DFT results

formula & symmetry & system & theory & remark & transition level above valence band (+4/+3) [eV] & transition level below conduction band (+4/+3) [eV] \\
\hline
Al7BN8 & Cm & Re on B's site, an ordered alloy & HSE06 & spin-orbit coupling matters here, and is left out; less sure for a partly filled d or f shell; a charge may not be stable; the host's gap may be too narrow & 0.05 & 4.99 \\